1. Mg<sub>2</sub>Ir<sub>5</sub>SiB<sub>2</sub> (No. 127): HSE06 with spin–orbit coupling Seebeck coefficient along a at zero doping and T = 900 K 5 μV K⁻¹